First-principles data

Task: estimate the ωB97M-V//ωB97X-D3(BJ) result for gaseous Ni(SiHCl2)(tmeda)Cl (tmeda: tetramethylethylenediamine).
Answer: lowest-energy spin multiplicity 1

Task: estimate the ωB97M-V//ωB97X-D3(BJ) result for gaseous MnCp(CO)2(CNMe)⁺ (cation of: dicarbonyl(cyclopentadienyl)(methyl isocyanide)manganese).
Answer: multiplicity of the most stable spin state 2